Calculated properties

Task: estimate the r2SCAN+rVV10 result for 4-atom indium cluster on the (110) surface of molybdenum (lowest-energy structure lying parallel to the surface).
Answer: d_min(In-In) in the cluster 3.02 angstrom, nearest-neighbor distance to a surface Mo atom 2.78 angstrom, Bader net charge on the supported cluster (positive = electron-deficient) -0.11 e, μ_spin(cluster), Hirshfeld 0.0 μB and metal–support adhesion energy of the whole cluster, with the free cluster held in its adsorbed shape (positive if bound) 9.27 eV

Q: What does r2SCAN+rVV10 give for In2 cluster adsorbed on Si(111) with 1 ML H (H to top Si atom ratio of 1:1) (lowest-energy structure lying parallel to the surface)?
A: The d_min(In-In) in the cluster is 3.00 angstrom, the nearest-neighbor distance to a surface H atom is 2.30 angstrom, the Bader net charge on the supported cluster (positive = electron-deficient) is 0.35 e, the μ_spin(cluster), Hirshfeld is 1.4 μB and the metal–support adhesion energy of the whole cluster, with the free cluster held in its adsorbed shape (positive if bound) is 0.65 eV.

Q: What does r2SCAN+rVV10 give for adsorbed In cluster of size n = 5 on an isolated MoS₂ monolayer with a 1/16 fraction of S vacancies in its top S plane (most stable three-dimensional or standing geometry)?
A: The d_min(In-In) in the cluster is 3.02 angstrom, the nearest-neighbor distance to a surface S atom is 2.79 angstrom, the Bader net charge on the supported cluster (positive = electron-deficient) is 1.48 e, the μ_spin(cluster), Hirshfeld is 0.5 μB and the metal–support adhesion energy of the whole cluster, with the free cluster held in its adsorbed shape (positive if bound) is 4.87 eV.

Task: estimate the r2SCAN+rVV10 result for 5-atom indium cluster on the (111) surface of aluminum (lowest-energy structure lying parallel to the surface).
Answer: d_min(In-In) in the cluster 3.06 angstrom, nearest-neighbor distance to a surface Al atom 2.88 angstrom, μ_spin(cluster), Hirshfeld 0.0 μB and metal–support adhesion energy of the whole cluster, with the free cluster held in its adsorbed shape (positive if bound) 6.52 eV

Task: estimate the r2SCAN+rVV10 result for In_6 on 2D hexagonal BN (monolayer) (lowest-energy structure lying parallel to the surface).
Answer: d_min(In-In) in the cluster 2.84 angstrom, nearest-neighbor distance to a surface N atom 3.49 angstrom, Bader net charge on the supported cluster (positive = electron-deficient) 0.15 e, μ_spin(cluster), Hirshfeld 0.0 μB and metal–support adhesion energy of the whole cluster, with the free cluster held in its adsorbed shape (positive if bound) 0.98 eV